With r2SCAN meta-GGA, we obtain for a neutral Ga-on-Sb antisite (site 7 of 7) in In6GaSb7 (space group P1) (28-atom cell) a mean outward displacement of first-shell atoms from the defect site of -0.162 Å and a maximum host-atom displacement Δr_max of 0.171 Å.
Calculations on the neutral Al vacancy (VAl) in monoclinic Al1 Se2 Y4 (space group P21/m) (periodic cell with 28 atoms) with r2SCAN meta-GGA yield a mean outward displacement of first-shell atoms from the defect site of -0.139 Å and a maximum host-atom displacement Δr_max of 0.345 Å.
With r2SCAN meta-GGA, we obtain for a neutral Mn antisite on the Sc site (MnSc) in thiospinel Sc2MnS4 (periodic cell with 28 atoms) (remark: not the ground state) a mean outward displacement of first-shell atoms from the defect site of -0.063 Å and a maximum host-atom displacement Δr_max of 0.098 Å.
Calculations on a neutral Ru antisite on the Nb site (RuNb) in tetragonal Mo1 Nb2 Ru9 (space group P4/mmm) (periodic cell with 48 atoms) with r2SCAN meta-GGA yield a mean outward displacement of first-shell atoms from the defect site of -0.065 Å and a maximum host-atom displacement Δr_max of 0.075 Å.
With r2SCAN meta-GGA, we obtain for the neutral Ba vacancy (VBa) (site 1 of 2) in trigonal Ba3 Fe2 Nb1 O9 (space group P-3m1) (periodic cell with 30 atoms) a mean outward displacement of first-shell atoms from the defect site of 0.023 Å and a maximum host-atom displacement Δr_max of 0.157 Å.
With r2SCAN meta-GGA, we obtain for a neutral Ga antisite on the Ti site (GaTi) (6-fold site) in tetragonal Ga1 Sb2 Ti5 (space group I4/mcm) (periodic cell with 32 atoms) a mean outward displacement of first-shell atoms from the defect site of 0.041 Å and a maximum host-atom displacement Δr_max of 0.092 Å.
With r2SCAN meta-GGA, we obtain for the neutral Mg vacancy (VMg) in tetragonal Mg1 Rh3 Ti2 (space group P4/mmm) (periodic cell with 24 atoms) a mean outward displacement of first-shell atoms from the defect site of -0.016 Å and a maximum host-atom displacement Δr_max of 0.083 Å.
Calculations on the neutral In vacancy (VIn) in monoclinic ordered In0.25Ga0.75Sb (space group Pm) (periodic cell with 32 atoms) with r2SCAN meta-GGA yield a mean outward displacement of first-shell atoms from the defect site of -0.393 Å and a maximum host-atom displacement Δr_max of 0.481 Å.
Calculations on the neutral Co vacancy (VCo) in cubic Co1 In1 Rh1 Sc1 (space group F-43m) (periodic cell with 32 atoms) with r2SCAN meta-GGA yield a mean outward displacement of first-shell atoms from the defect site of -0.029 Å and a maximum host-atom displacement Δr_max of 0.045 Å.
With r2SCAN meta-GGA, we obtain for the neutral Hf vacancy (VHf) (site 2 of 2) in trigonal C3 Hf2 Ti1 (space group P-3m1) (periodic cell with 48 atoms) (remark: doubtful: the cell's symmetry or starting geometry may have kept it from a lower structure) a mean outward displacement of first-shell atoms from the defect site of 0.082 Å and a maximum host-atom displacement Δr_max of 0.085 Å.
With r2SCAN meta-GGA, we obtain for the neutral P vacancy (VP) (site 1 of 6) in orthorhombic Al1 Ga4 In1 P6 (space group Pmm2) (periodic cell with 24 atoms) a mean outward displacement of first-shell atoms from the defect site of -0.110 Å and a maximum host-atom displacement Δr_max of 0.882 Å.
Calculations on a neutral Ga-on-Tl antisite in Li2TlGaSe4 (space group I-4) (64-atom cell) with HSE06 hybrid DFT yield a mean outward displacement of first-shell atoms from the defect site of -0.219 Å and a maximum host-atom displacement Δr_max of 0.221 Å.
With r2SCAN meta-GGA, we obtain for the neutral Rb vacancy (VRb) in tetragonal Cl1 F1 Rb1 (space group I4/mmm) (periodic cell with 30 atoms) a mean outward displacement of first-shell atoms from the defect site of 0.213 Å and a maximum host-atom displacement Δr_max of 0.259 Å.
With r2SCAN meta-GGA, we obtain for the neutral I vacancy (VI) in tetragonal I4 Se1 Tl2 (space group I4/mmm) (periodic cell with 28 atoms) a mean outward displacement of first-shell atoms from the defect site of -0.131 Å and a maximum host-atom displacement Δr_max of 0.198 Å.
With DFT (PBEsol), we obtain for a neutral Mg antisite on the Gd site (MgGd) in hexagonal Al1 Gd3 Mg1 S7 (space group P63) (periodic cell with 24 atoms) a mean outward displacement of first-shell atoms from the defect site of 0.048 Å and a maximum host-atom displacement Δr_max of 0.389 Å.
With r2SCAN meta-GGA, we obtain for a neutral Au antisite on the Pd site (AuPd) (next to 4 Au, 6 Pd and 2 Sb) in monoclinic Au2 Pd5 Sb1 (space group C2/m) (periodic cell with 32 atoms) a mean outward displacement of first-shell atoms from the defect site of 0.012 Å and a maximum host-atom displacement Δr_max of 0.175 Å.
Calculations on a neutral B antisite on the Fe site (BFe) in tetragonal B2 Fe1 Rh5 Ti2 (space group P4/mbm) (periodic cell with 40 atoms) with r2SCAN meta-GGA yield a mean outward displacement of first-shell atoms from the defect site of -0.141 Å and a maximum host-atom displacement Δr_max of 0.162 Å.
With r2SCAN meta-GGA, we obtain for the neutral Ga vacancy (VGa) (site 2 of 3) in monoclinic ordered Ga0.6Al0.4As0.8Sb0.2 (space group Cm) (periodic cell with 30 atoms) a mean outward displacement of first-shell atoms from the defect site of -0.131 Å and a maximum host-atom displacement Δr_max of 0.186 Å.
With r2SCAN meta-GGA, we obtain for the neutral Al vacancy (VAl) (next to 6 Al, 2 Mo, 2 Ni and 2 Ti) in orthorhombic Al4 Mo1 Ni2 Ti1 (space group Pmm2) (periodic cell with 32 atoms) a mean outward displacement of first-shell atoms from the defect site of -0.018 Å and a maximum host-atom displacement Δr_max of 0.112 Å.
Calculations on the neutral Br vacancy (VBr) in hexagonal caesium nickel bromide (space group P63/mmc) (periodic cell with 30 atoms) with r2SCAN meta-GGA yield a mean outward displacement of first-shell atoms from the defect site of 0.156 Å and a maximum host-atom displacement Δr_max of 0.182 Å.
With r2SCAN meta-GGA, we obtain for a neutral Y antisite on the Ru site (YRu) in tetragonal Ru1 Si1 Y1 (space group P4/nmm) (periodic cell with 24 atoms) a mean outward displacement of first-shell atoms from the defect site of 0.275 Å and a maximum host-atom displacement Δr_max of 0.280 Å.
With r2SCAN meta-GGA, we obtain for a neutral Co antisite on the Se site (CoSe) in shandite-type Co3Sn2Se2 (periodic cell with 28 atoms) a mean outward displacement of first-shell atoms from the defect site of -0.090 Å and a maximum host-atom displacement Δr_max of 0.090 Å.
With r2SCAN meta-GGA, we obtain for a neutral Sc antisite on the Ga site (ScGa) in monoclinic Ga2 Ge1 O8 Sc2 (space group C2/m) (periodic cell with 26 atoms) a mean outward displacement of first-shell atoms from the defect site of 0.071 Å and a maximum host-atom displacement Δr_max of 0.158 Å.
With r2SCAN meta-GGA, we obtain for a neutral Al antisite on the Rh site (AlRh) in trigonal Al3 Cu2 Rh1 (space group P-3m1) (periodic cell with 36 atoms) a mean outward displacement of first-shell atoms from the defect site of 0.099 Å and a maximum host-atom displacement Δr_max of 0.105 Å.